DFT results

Ga$_2$TeSe$_4$ in I4/m
functional: r2SCAN+rVV10
elastic stiffness C16: -4.8 GPa

Ru$_3$ZrHf$_2$ in P-3m1
functional: DFT (r2SCAN)
elastic stiffness C11: 334 GPa
elastic stiffness C12: 129 GPa
elastic stiffness C13: 149 GPa
elastic stiffness C33: 312 GPa
elastic stiffness C44: 122 GPa
elastic stiffness C14: -29.1 GPa

Y3Cu4Ge4 in Immm
functional: DFT (r2SCAN)
elastic stiffness C11: 208 GPa
elastic stiffness C12: 71.1 GPa
elastic stiffness C13: 51.9 GPa
elastic stiffness C22: 186 GPa
elastic stiffness C23: 52.7 GPa
elastic stiffness C33: 214 GPa

PtPdBa$_4$ in C2/m
functional: r2SCAN+rVV10
elastic stiffness C46: -2.1 GPa